Computed values

TiAl3-type Pd3In, Cu replacing In (CuIn), substituted fraction x = 1/8 | HSE03 | average DOS within approximately ±0.4 eV of the Fermi level 0.412 states/eV per atom
zirconium oxide Zr3O, (11-20) thin film, approximately 11 Å thick | MVS | theoretical Eg 0.00 eV
BaTa2O6 (P4/mmm), neutral O vacancy (6-fold site), 36-atom cell | r2SCAN+rVV10 (remark: doubtful: the moment doesn't fit the electron count, so bands are partly filled on this k-mesh) | cell spin magnetic moment 1.503 Bohr magnetons | maximum spin magnetic moment on a single atom 0.052 Bohr magnetons
K4NaLiB2P4 (Cm) | DFT-PBEsol | Na–neighbour distance averaged over the 4 closest atoms 2.829 Å | Li–neighbour distance averaged over the 4 closest atoms 2.704 Å
Au-Cu-In compound AuCu2In4, (100) thin film, roughly 11 angstroms thick, using the ordered phase's crystallographic axes, outermost indium atoms replaced by silver | DFT (r2SCAN) | work function Φ 4.07 eV
Mg-In compound Mg2In7 (P-31m), (10-11) facet, 8.4 Å thick | DFT-PBEsol | work function Φ 3.96 eV
zirconium selenide ZrSe3 (P2_1/m), Cr replacing Se (CrSe) (site 1 of 3), substituted fraction x = 1/24 | rVV10 (remark: doubtful: the moment doesn't fit the electron count, so bands are partly filled on this k-mesh) | average DOS within approximately ±0.4 eV of the Fermi level 0.208 states/eV per atom | spin polarization near EF 24.91 % | cell spin magnetic moment 4.126 Bohr magnetons | maximum spin magnetic moment on a single atom 3.255 Bohr magnetons
platinum selenide PtSe2 (R-3m), free-standing 2D crystal, 1-layer-thick film | rev-vdW-DF2 | cleaving energy 0.30 J/m^2
Si2SeS (P1) | RPA@r2SCAN | enthalpy of mixing ΔH_mix from the Cmc21 end members SiSe and SiS 9.841 meV atom⁻¹
Zr-Fe-Ga compound Zr4FeGa (P4/mcc) | DFT-PBEsol (remark: without LO-TO splitting) | highest phonon wavenumber at q = 0 (without LO–TO splitting) 240 1/cm
Pt3Pd2Cu (P-3m1), (10-10) surface, 4.7 Å film | DFT-PBEsol | surface energy σ 2.05 J/m^2
La-Pd-Zn compound La4PdZn (P4/mcc) | PET-OMAD-S (machine-learned potential) | bulk modulus 40 GPa
Sc-Au compound ScAu5 (P-62m), (10-10) facet, 4.3 Å thick | DFT (r2SCAN) (remark: doubtful) | average DOS within approximately ±0.2 eV of the Fermi level 0.563 states/eV per atom
Ag-Cu compound Ag4Cu3 (I4mm) | r2SCAN+SOC | theoretical Eg 0.00 eV
Sc-Ti-Cu-Al compound ScTiCu4Al2 (P4/mmm), Hg replacing Al (HgAl) (14-fold site), substituted fraction x = 1/8 | PET-MAD-S 1.6 (machine-learned potential) | substitution energy 0.83 eV
wolframite-type ScNbO4 (P2/c), Hf substituting for Sc, 1 in 4 | r2SCAN+rVV10 | cell spin magnetic moment 1 Bohr magnetons | maximum spin magnetic moment on a single atom 0.424 Bohr magnetons